Simulation summary

HISS run on interstitial C near the interface of SiO2 on 4H-SiC(11-20), 0.9 Å into the 4H-SiC from interface 1, bonded to 1 C + 2 Si at charge +2, bonded to 1 C + 3 Si at charge -2 (remark: one site in one model; one charge is only metastable; a lower state of another sort isn't counted; not converged with the cell's size; the same calculation in HSE06 missed its lab check) finished: (-1/-2) charge transition level above the VBM of 4H-SiC = 3.94 eV